Crystal	Symmetry	Case	Method	Remark	Result
Cl substituting for one Ir atom at a depth of 3.8 Å in Ir(100)	-	-	r2SCAN+rVV10 on rescaled rev-vdW-DF2 geometries	the same calculation in rev-vdW-DF2 missed its lab check on pure metals; the real surface reconstructs, unlike this one	substitution energy ΔE_sub (Cl source: HCl gas minus 0.5 H2, Ir sink: solid Ir) 5.23 eV
gas-phase dissociative electron attachment e⁻ + iBu → iPr + CH2⁻	-	parent molecule: isobutyl radical	PBE0-D3(BJ)//ωB97X-D3(BJ)	not checked against measurements	thermochemical threshold Eth(0 K) 3.47 eV
zinc-blende AlSb	-	phosphorus-on-aluminum substitution (P_{Al}), neutral charge state, defect density 1×10²⁰ cm⁻³	HSE06 (partly with r2SCAN force constants) + T-matrix and Boltzmann transport	the same calculation in r2SCAN missed its lab check; from a small supercell, whose images affect the defect strongly	average rate of phonon scattering by defects at 0.5 THz 0.77 ns⁻¹; average rate of phonon scattering by defects at 1 THz 30 ns⁻¹; average rate of phonon scattering by defects at 1.5 THz 230 ns⁻¹; average rate of phonon scattering by defects at 2 THz 81 ns⁻¹; average rate of phonon scattering by defects at 3 THz 52 ns⁻¹
bare TiN(100)	-	surface Ti atom (bonded to 5 N, and to O of the adsorbate; 0.1 Å below the adsorbate-free surface's top heavy atom) beside intact adsorbed acetic acid, coverage 0.86 per nm²	r2SCAN ΔSCF on r2SCAN+rVV10 geometries	its lab check passed, but had no case like this; its calibration, in a metal, may not carry over	EB(Ti 2p3/2) (EF = 0, calibrated to one experimental line) 454.92 eV
stack of HfO2/nitrided SiO2 on Si(001)	-	interface 2, the first interface of SiO2 with HfO2	HISS	one small model of the interface; the same calculation in HSE06 missed its lab check	valence-band-edge difference, amorphous SiO2 minus amorphous HfO2 -0.40 eV; CB offset for electrons in a-SiO2 at the a-HfO2 barrier, EC(a-HfO2) − EC(a-SiO2) -1.78 eV
wet-etch step in which HF and H3O⁺ in water jointly break the Ga-O bond of the Ga2O3 cluster model GaF2(H2O)-OGa(OH)2(H2O)	-	reactants plus 3 explicit H2O, preformed etchant complex conc. 1 M, incoming group attaches to the metal first	PBE0-D3(BJ)/SMD//B3LYP-D4	this method missed its lab check; includes the metal's uptake of water; the metal may hold too few waters; forms with a further bridge, which can be much lower, were left out	G_rel of the reactant complex (RC) at 25 °C, with the infinitely separated reactants set to zero -29.7 kJ mol⁻¹; free energy of TS1 (Ga–F formation with H transfer) relative to the isolated reactants at 25 °C -6.4 kJ mol⁻¹; free energy at 25 °C of the intermediate with the bond unbroken and a new non-aqua ligand on the metal centre, relative to the isolated reactants -44.8 kJ mol⁻¹; Gibbs energy at 25 °C of the second transition state, where the gallium–oxygen bond breaks, referenced to infinitely separated reactants -9.8 kJ mol⁻¹; ΔG(separated reactants → product complex) at 25 °C -33.2 kJ mol⁻¹
trigonal Te	-	substitutional fluorine (F_{Te})	DD-RSH-CAM	this method missed its lab check	most positive stable charge state 1 e; lower end of the stable charge-state range -1 e
P42/nmc tetragonal Hf0.5Zr0.5O2 containing 3.12% cerium on the metal sites	-	fully relaxed, single Zr16Hf15CeO64 SQS	HSE	not checked against measurements	calculated bandgap (counting any defect levels) 4.4 eV
second transition state in the aqueous cleavage of the Si-N bond of Si(NH2)3-NH2 (a cluster model of silicon nitride) by F⁻ with NH4⁺	-	3 further explicit waters, etchant at 1 mol/L, its parts already together, associative path; at this point: Si-N breaks	ωB97M-V/SMD//B3LYP-D4	-	Wiberg bond order between the central Si and the leaving N 0.11; IAO partial charge of the central Si 1.83 e; IAO charge on the leaving N -0.85 e
low-cristobalite SiO2(101) with 4.9 single silanol groups per square nanometre	-	reaction O-H* + GaEt3 → O-GaEt2* + C2H6 (first ligand exchange), periodic surface cell, 1.63 nm²	HSE06-D3(BJ)//r2SCAN+rVV10	r2SCAN+rVV10 missed its lab check on barriers	barrier height referenced to the adsorbed state 0.77 eV; transition state energy with respect to the isolated reactants -0.24 eV; backward barrier from the adsorbed products 1.63 eV; overall energy barrier including desorption (largest rise from any state to a later one) 0.77 eV
CSnZr2 MAX phase	-	r2SCAN-relaxed structure	LAK	-	ballistic conductance per unit area across the (0001) plane 0.348 ×10¹⁵ S/m²; ballistic conductance per unit area across the (10-10) plane 0.554 ×10¹⁵ S/m²; ballistic conductance per unit area across the (11-20) plane 0.559 ×10¹⁵ S/m²; ballistic conductance per unit area across the (10-11) plane 0.555 ×10¹⁵ S/m²
α-Al2O3	R-3c	Cr on Al's site, charge 0, spin 3/2, about C3 symmetry, nucleus: Al with 6 O at 1.85 to 1.97 Å, 3.49 Å from the atom with the most spin, mean of 3 alike	DD-PBE0 on HSE06 geometries	-	²⁷Al CQ 2.01 MHz; atomic spin population (Voronoi partitioning) 0.001 electrons
SiH2Cl2 adsorbed on a free sheet of graphene	-	coverage 0.77 per nm², intact	r2SCAN+rVV10	-	net atoms-in-molecules (Bader) charge on the adsorbate 0.00 e; ΔWF on adsorption -0.05 eV
clean W(110) surface	-	reaction Si2Cl6 → Si2Cl5* + Cl*, simulation cell cross-section 1.13 nm²	rev-vdW-DF2//r2SCAN+rVV10	r2SCAN+rVV10 missed its lab check on barriers; a lower, reacted state exists	surface reaction barrier starting from the adsorbed state 0.13 eV
gaseous ZrCl2(OtBu)⁻	-	anion of: (tert-butoxo)dichlorozirconium	ωB97M-V//ωB97X-D3(BJ)	-	GS spin multiplicity 1
amorphous In-Zn oxide (In:Zn = 1:3)	-	O atom (bonded to 2 In and 2 Zn; 2.65 Å from the defect) at interstitial H (charge -1; as H on metal; nearest metals Zn at 1.6 Å, Zn at 1.9 Å, In at 2.9 Å, Zn at 3.0 Å and Zn at 3.0 Å)	HSE06 on r2SCAN geometries	such values missed their lab check; a learned potential made the glass; usually not the lowest form at this charge	¹⁷O QCC (C_Q) 2.93 MHz